Simulation summary

## NaInHfBr₆ (space group R3)
r2SCAN+rVV10 results
formation energy: -1.45 eV/atom

## DySc(BO3)2 (space group C2)
r²SCAN results
formation energy: -3.29 eV/atom